DFT results

crystal, symmetry, method, average distance from the Re site to its 8 nearest neighbors [angstrom]
intermetallic TaRe3, P2/m, r²SCAN, 2.720